Compound  Theory  Remark  Work per unit area to separate the interface into two free surfaces [J m⁻²]
hexagonal YB2 (11-20)/cubic GaN (110)  r²SCAN+rVV10  this method failed a lab check: work of separation  2.48